{"formula": "copper germanide (Cu6Ge)", "sg": "R-3m", "case": "(10-14) facet", "xc": "DFT-r2SCAN", "specific surface energy [J m-2]": 1.42}
{"formula": "W24AsN47 (001) surface", "sg": "P1", "xc": "DFT-r2SCAN", "remark": "may be polar", "specific surface energy [J m-2]": 1.46}
{"formula": "Ca3V2O8", "sg": "C2/m", "case": "(31-1) surface", "xc": "r2SCAN+U", "specific surface energy [J m-2]": 0.74}
{"formula": "TaZr2LiC2S2 (0001) surface", "sg": "P63mc", "xc": "DFT-r2SCAN", "specific surface energy [J m-2]": 0.65}
{"formula": "ZrGe8Si3Se24 (100) surface", "sg": "C2", "xc": "r2SCAN+rVV10", "specific surface energy [J m-2]": 0.50}
{"formula": "Zr15GeO32 (112) surface", "sg": "I-42m", "xc": "DFT-r2SCAN", "specific surface energy [J m-2]": 1.26}
{"formula": "Pd13MgCaLiSi2 (001) surface", "sg": "P4mm", "xc": "DFT-r2SCAN", "specific surface energy [J m-2]": 1.27}
{"formula": "LiZnGaAs2", "sg": "P-4m2", "case": "(113) surface", "xc": "r2SCAN+rVV10", "specific surface energy [J m-2]": 0.78}
{"formula": "titanium sulfide (Ti3S4)", "sg": "P-3m1", "case": "(0001) facet", "xc": "r2SCAN+rVV10", "specific surface energy [J m-2]": 0.21}
{"formula": "Ba3Cu2ScInO5Te2", "sg": "Cmmm", "case": "(010) surface", "xc": "DFT-r2SCAN", "specific surface energy [J m-2]": 0.67}
{"formula": "titanium tungsten carbide (TiW3C4)", "sg": "R-3m", "case": "(10-17) facet", "xc": "DFT-r2SCAN", "specific surface energy [J m-2]": 2.83}
{"formula": "bismuth telluride (BiTe2)", "sg": "P-3m1", "case": "(02-21) facet", "xc": "r2SCAN+rVV10", "remark": "perhaps lowered by a distortion", "specific surface energy [J m-2]": 0.28}
{"formula": "Pd-Pb compound Pd5Pb3", "sg": "Pmma", "case": "(021) facet", "xc": "DFT-r2SCAN", "specific surface energy [J m-2]": 0.81}
{"formula": "strontium cadmium sulfide (Sr2CdS3)", "sg": "P-3m1", "case": "(01-11) facet", "xc": "r2SCAN+rVV10", "specific surface energy [J m-2]": 0.72}
{"formula": "tantalum niobium mercury nitride (Ta12Nb3Hg3N7)", "sg": "P-31m", "case": "(0001) facet", "xc": "DFT-r2SCAN", "specific surface energy [J m-2]": 1.60}
{"formula": "MoZr2CN (001) surface", "sg": "P4/nmm", "xc": "DFT-r2SCAN", "specific surface energy [J m-2]": 1.33}
{"formula": "lithium iridium oxide (LiIr3O6)", "sg": "Pnnm", "case": "(103) facet", "xc": "DFT-r2SCAN", "specific surface energy [J m-2]": 1.54}
{"formula": "gallium aluminum oxide (GaAl3O6)", "sg": "P21", "case": "(101) facet", "xc": "DFT-r2SCAN", "specific surface energy [J m-2]": 1.86}
{"formula": "Pt-Zr-Al compound Pt2ZrAl", "sg": "P63/mmc", "case": "(20-21) facet", "xc": "DFT-PBEsol", "specific surface energy [J m-2]": 2.22}
{"formula": "titanium lead boride (Ti2PbB2)", "sg": "P-6m2", "case": "(10-12) facet", "xc": "DFT-PBEsol", "specific surface energy [J m-2]": 1.90}
{"formula": "CaLaAlTiO6", "sg": "Pc", "case": "(11-2) surface", "xc": "DFT-r2SCAN", "specific surface energy [J m-2]": 1.57}
{"formula": "Sc4GeS2 (130) surface", "sg": "Cmcm", "xc": "r2SCAN+rVV10", "specific surface energy [J m-2]": 1.09}
{"formula": "IrPt7O15F (10-11) surface", "sg": "P32", "xc": "DFT-r2SCAN", "specific surface energy [J m-2]": 1.52}
{"formula": "Ti3Te2O12 (10-14) surface", "sg": "R-3", "xc": "DFT-r2SCAN", "specific surface energy [J m-2]": 0.93}
{"formula": "AlZr3Ge2Si3 (120) surface", "sg": "Cmcm", "xc": "DFT-r2SCAN", "specific surface energy [J m-2]": 1.63}
{"formula": "Sr11P6O2 (203) surface", "sg": "P-4m2", "xc": "DFT-r2SCAN", "remark": "may be polar", "specific surface energy [J m-2]": 0.76}
{"formula": "Zr-Ni compound Zr3Ni", "sg": "Cmcm", "case": "(130) facet, treated as non-magnetic", "xc": "DFT-r2SCAN", "specific surface energy [J m-2]": 1.73}
{"formula": "Re2AlGe", "sg": "P4mm", "case": "(001) surface", "xc": "DFT-r2SCAN", "specific surface energy [J m-2]": 1.59}
{"formula": "thorium tungsten sulfide (ThW6S8)", "sg": "R-3", "case": "(01-12) facet", "xc": "DFT-r2SCAN", "specific surface energy [J m-2]": 0.92}
{"formula": "Zr3HfSi5Se (010) surface", "sg": "Cmcm", "xc": "DFT-r2SCAN", "specific surface energy [J m-2]": 0.26}
{"formula": "wurtzite-derived zinc silicon nitride (100) surface", "xc": "DFT-r2SCAN", "specific surface energy [J m-2]": 2.14}
{"formula": "strontium lanthanum titanium oxide (Sr3LaTi4O12)", "sg": "Im-3", "case": "(211) facet", "xc": "DFT-r2SCAN", "specific surface energy [J m-2]": 1.50}